Calculated properties

Compound; Space group; Case; Theory; Result
HfTi2C3; I4/mmm; neutral Hf vacancy, 30-atom cell; HSE; DOS within ~0.4 eV of EF 0.177 states/eV per atom
cubic InPd₃; #221; molybdenum incorporated on the indium sublattice, 1 of 8 replaced; r²SCAN; "lattice constant a 3.991 Å; mean distance between the dopant and its 12 nearest neighbours 2.756 Å; relative change in volume per atom -1.098 %"
rhombohedral W₃Ti₂; #166; -; PBEsol+DMFT; "largest long-lived d-shell local moment in the paramagnetic state 0.179 μ_B; largest instantaneous d-shell magnetic moment 1.610 μ_B; mass enhancement factor 1.113"
rhombohedral Ga₂CuPt₄La; #166; -; GGA-PBEsol; DOS within ~0.2 eV of EF 0.415 states/eV per atom